Calculated properties

Q: What does DFT (LDA) give for Hg2SnSTeSe (Cmcm)?
A: The calculated band gap is 0.00 eV.